Simulation summary

crystal; symmetry; case; method; result
Ca2Zn3Si; R-3m; -; MACE-MPA-0 (machine-learned potential); frequency of the lowest Γ-point optical mode (negative values denote imaginary frequencies) 97.55 cm-1
Mo2Si3C5; R3m, #160; -1.5% uniaxial strain along [0001]; DFT-PBEsol; frequency of the lowest Γ-point optical mode (negative values denote imaginary frequencies) 69.90 cm-1
YCu4Zn2; I4/mmm; +2.25% biaxial strain in the (001) plane, other dimensions held; DFT (r2SCAN); frequency of the lowest Γ-point optical mode (negative values denote imaginary frequencies) 91.27 cm-1
GeSb3; R-3m, #166; -; hybrid DFT (HSE06); frequency of the lowest Γ-point optical mode (negative values denote imaginary frequencies) 46.09 cm-1
Sc2N; P6_3mc, #186; +3.6% biaxial strain in the (11-20) plane; DFT-PBEsol; frequency of the lowest Γ-point optical mode (negative values denote imaginary frequencies) 39.13 cm-1
Sr2ScTaO6; P4/mmm, #123; on the lattice of Ba2ScTaO6; MACE-MPA-0 (machine-learned potential); frequency of the lowest Γ-point optical mode (negative values denote imaginary frequencies) -111.9 cm-1
CaAuAs; P6_3mc, #186; -; PET-OMAD-S (machine-learned potential); frequency of the lowest Γ-point optical mode (negative values denote imaginary frequencies) 29.13 cm-1
K2BaTa2O7; I4/mmm, #139; at 4 GPa; MACE-MPA-0 (machine-learned potential); frequency of the lowest Γ-point optical mode (negative values denote imaginary frequencies) 67.45 cm-1
MnV2S6; C2/m; -; rVV10; frequency of the lowest Γ-point optical mode (negative values denote imaginary frequencies) -118.0 cm-1
LiScPtSn; F-43m; -; MACE-MPA-0 (machine-learned potential); frequency of the lowest Γ-point optical mode (negative values denote imaginary frequencies) 132.1 cm-1
Li2MgBr4; Cmmm; +1.5% shear strain between [100] and [001]; hybrid DFT (HSE06); frequency of the lowest Γ-point optical mode (negative values denote imaginary frequencies) 60.34 cm-1
TeSe3O8; Ama2, #40; -3% uniaxial strain along [010], other dimensions held; PET-OMat-S+D3(BJ) (machine-learned potential); frequency of the lowest Γ-point optical mode (negative values denote imaginary frequencies) -53.19 cm-1
open-framework Si (Si24); -; +1.6% uniaxial strain along [010], other dimensions held; spline MEAM (force field); frequency of the lowest Γ-point optical mode (negative values denote imaginary frequencies) 69.05 cm-1
chalcopyrite CdGeAs2; I-42d; +3% uniaxial strain along [110], other dimensions held; MACE-MPA-0+D3(BJ) (machine-learned potential); frequency of the lowest Γ-point optical mode (negative values denote imaginary frequencies) 36.55 cm-1
K2BaMo2O8; R-3m, #166; -1% uniaxial strain along [1-100]; DFT-PBEsol; "frequency of the lowest Γ-point optical mode (negative values denote imaginary frequencies) -39.84 cm-1; average high-frequency dielectric constant 3.137; isotropically averaged refractive index n(λ → ∞) 1.771"
CaNbNO2; P4mm, #99; -; PET-OMAD-S (machine-learned potential); frequency of the lowest Γ-point optical mode (negative values denote imaginary frequencies) 133.0 cm-1